Calculated properties

Calculations on ordered ZnIn<sub>0.5</sub>Ga<sub>0.5</sub>PO in Pm, monoclinic (2/2 superlattice) with r2SCAN yield an average bond length from In to its 2 closest atoms of 2.176 Å and an average bond length from Ga to its 2 closest atoms of 2.120 Å.